## Sc₂NiAg (#123)
DFT (PBEsol) results
E_form: -0.40 eV atom⁻¹